Simulation summary

[r²SCAN+rVV10] monoclinic (P21/c) ZrO2 with Ti on 12.5% of the cation sites, clamped to the polar phase's (111) plane at 0% biaxial strain, in its own lowest orientation, one quasi-random Zr28Ti4O64 cell (remark: the monoclinic phase is strongly distorted): mean in-plane stress (positive if tensile) = 2.2 GPa